DFT results

Calculations on the SiH2I–I bond-breaking step SiH2I2* → SiH2I* + I* on Si-terminated t-WSi2(112) with 4.0 N(CH3)2 nm⁻² preadsorbed (1.24 nm² cell) with harmonic transition-state theory on RPBE//rev-vdW-DF2 (remark: the barrier may be too high, as the path starts above the reactants' lowest state; the saddle has no imaginary mode on a rigid slab; the layer rearranges into a higher form than its reference, and a lower one may exist; the reactant is unbound in this method, so this means little) yield a log10(kf/s⁻¹) at 200 °C of -11.1, a log10(kf/s⁻¹) at 300 °C of -7.1 and a log10(kf/s⁻¹) at 400 °C of -4.2.
Calculations on the product complex for the gas-phase ligand-exchange reaction InF3 + SiH2Cl2 → InHF2 + SiHCl2F (singlet) with PW6B95-D3(BJ)//ωB97X-D3(BJ) (remark: not checked against measurements) yield a H − H(separated reactants) at 298 K of -167.7 kJ mol⁻¹.
With DD-r2SCAN, we obtain for the Si–H complex (Si_Hf–H_i) in baddeleyite-type HfO2 (net spin 1 μB at charge 0 and 0 μB at charge -1) (remark: one charge is never the lowest (negative U); such values missed their lab check) an Eem for electron capture at q = 0 (vertical, if radiative) of 0.82 eV and a vertical photoionization energy for electron emission from charge state -1 of 6.05 eV.
Calculations on RhCl(PF3)2* → Rh(PF3)2* + Cl* on Rh(111) precovered with 5.1 C2H5/nm² (1.57 nm² cell) with harmonic transition-state theory on rev-vdW-DF2 (remark: this method missed its lab check on clean surfaces' barriers; the barrier may be too high, as the path starts above the reactants' lowest state; no saddle was found on the path; may be too fast, as any rise to the separated fragments isn't counted) yield a log10(kf/s⁻¹) at 200 °C of 10.0, a log10(kf/s⁻¹) at 300 °C of 10.6, a log10(kf/s⁻¹) at 400 °C of 11.1 and a log10 of the reactive sticking probability at 300 °C, assuming no blocking by the layer of 0.0.
Calculations on a substitutional N impurity at the O site in anatase TiO2 (net spin 1 μB at charge +6 and 0 μB at charge +5, in a metastable form at charge +6) with HISS (remark: it has rearranged away from the named sites; one charge is never the lowest (negative U); an unsure charge correction; such values missed their lab check) yield a structural relaxation energy of the q = +6 state from the atomic positions of the q = +5 state of 1.47 eV.
With RPBE + harmonic transition-state theory on rescaled r2SCAN geometries and vibrations, we obtain for an extra S atom in amorphous TiN (mean over cells, no tunneling) (remark: not checked against measurements; a site's energy may be too low, if the glass itself settled; a most stable site has a host atom moved to another place, and a lower one may have been missed; an unconverged hop may be higher; one hop may have a higher saddle; mostly host atoms move at a saddle, so the prefactor is poor; for H in metallic glasses such barriers are mostly above the measured ones; a learned potential made the glass; may be off by several orders of magnitude) a base-10 logarithm of the diffusivity in m²/s at 25 °C of -83.6, a base-10 logarithm of the diffusivity in m²/s at 100 °C of -68.2 and a base-10 logarithm of the diffusivity in m²/s at 400 °C of -40.9.
Calculations on an O atom (bonded to 2 Ga and 1 Zn; 2.73 Å from the defect) at interstitial H (charge -1; as H on metal; nearest metals Zn at 1.6 Å, Zn at 2.0 Å, Zn at 2.4 Å, Ga at 2.5 Å and Ga at 2.9 Å) in a-GaZnO (Ga:Zn = 1:2) with r2SCAN meta-GGA (remark: not checked against measurements; a learned potential made the glass; usually not the lowest form at this charge; includes a lasting rearrangement of the glass; without the cell's charged background, about 0.2 eV higher per unit of positive charge; with the core hole its sign may differ) yield an initial-state O 1s core-level binding energy shift relative to the O average in the defect-free film of 0.04 eV and an O 1s BE shift (initial state only, same atom, defective minus pristine) of -0.14 eV.
Calculations on the reaction Ir(Cp)* → Ir(cyclo[CCHCHCHCH])* + H* on Ir(100) with harmonic transition-state theory on r2SCAN+rVV10//rev-vdW-DF2 (remark: the same calculation in rev-vdW-DF2 missed its lab check on barriers) yield a log10(kf/s⁻¹) at 200 °C of 0.2, a log10(kf/s⁻¹) at 300 °C of 2.3 and a log10(kf/s⁻¹) at 400 °C of 3.7.
Calculations on the Ge–H bond of the SiGe model cluster GeH2(SiH3)–H oxidized by aqueous H2O2 in the presence of HF (3 further explicit waters, etchant at 1 mol/L, its parts already together, one-step oxidation) with PBE0-D3(BJ)/SMD//B3LYP-D4 (remark: this method missed its lab check) yield a free energy of the pre-reaction complex with respect to the isolated reactants at 25 °C of 24.1 kJ mol⁻¹, a GTS − G_reactants (separated reactants) for forming Ge-O and H-O, breaking Ge-H and O-O and transferring H, at 25 °C of 120.7 kJ mol⁻¹ and a G_rel of the product complex (25 °C, reference: infinitely separated reactants) of -342.0 kJ mol⁻¹.
With LC-ωPBE-D3(BJ)/SMD//B3LYP-D4 with no outer waters, we obtain for the aqueous conversion of [Sb(C2H3O2)2(OH)(H2O)] (seesaw, singlet, ligand bound by 2 carboxyl O) to [Sb(C2H3O2)2(OH)] (seesaw, singlet, ligand bound by 3 carboxyl O) (balanced by liquid water; ligand, in any protonation state: acetate) (remark: not checked against measurements) a standard Gibbs energy change (ΔG°, 25 °C) of -20.4 kJ mol⁻¹.
Calculations on the Hf–Hf complex (Hf_Si–Hf_Si) in α-quartz SiO2 (charge +1, spin 1/2, about C1 symmetry, nucleus: Si with 4 O at 1.59 to 1.63 Å, 3.53 Å from the atom with the most spin) with HSE06 hybrid DFT (remark: the isotropic part lacks core polarization) yield a ²⁹Si A-tensor principal component of least magnitude of 2.21 MHz, a median-magnitude eigenvalue of A(²⁹Si) of 3.29 MHz and a largest-magnitude principal value of the ²⁹Si hyperfine tensor of 3.65 MHz.
With r2SCAN+rVV10, we obtain for a single W adatom on the Cu(111) surface whose outermost layer is one-quarter Cr (remark: this method missed its lab check on metal adatoms; functionals disagree on its spin; the added element's arrangement is assumed) an Ead, free-atom reference (negative for exothermic adsorption) of -4.125 eV.